Compound & Space group & System & Theory & Work function [eV] \\
\hline
Th3Pt3Sb4 & #220 & (110)-oriented surface & DFT-r2SCAN & 4.29 \\